Simulation summary

DFT-HSE06 run on iridium monoboride (IrB) in Pnma, No. 62 finished: theoretical electronic band gap = 0.00 eV
DFT-r2SCAN run on BeO in F-43m, +1.5% biaxial strain in the (001) plane finished: theoretical electronic band gap = 7.52 eV [experimental value: unstrained BeO (P63mc): band gap = 10.6 eV]